Simulation summary

Cu2Mn(PO4)2 [P1] by r2SCAN+U -> formation energy per atom -1.99 eV/atom
Ir₅RhW₂ [Amm2] by r²SCAN -> shear modulus G 199 GPa, Young's modulus 507 GPa, Poisson's ratio (μ) 0.27, crystallographic density D_x 20.7 g cm⁻³, bulk modulus B 370 GPa, universal elastic anisotropy index 0.08
LaPd2Al8 [C2/m] by r²SCAN (remark: metallic, and in good metals electrons carry most of the heat) -> B/G ratio 1.67, speed of longitudinal sound waves 6.18 km/s, transverse speed of sound 3.57 km/s, Debye velocity 3.96 km/s, characteristic Debye temperature Θ 451 K, minimum lattice contribution to the thermal conductivity 1.1 W/m·K
Pu₃PaTl₃S₈ [R3̄m] by r2SCAN+rVV10 -> formation energy per atom -1.58 eV/atom